[DFT (LDA)] CuCoSi2 (Pmn21): density of states within about 0.2 eV of the Fermi level = 0.388 states/eV per atom
[PET-OMAD-S (machine-learned potential)] Bi2ZrCa(11-20) slab (R-3m), 8.6 Å thick layer: surface energy = 0.7 J/m2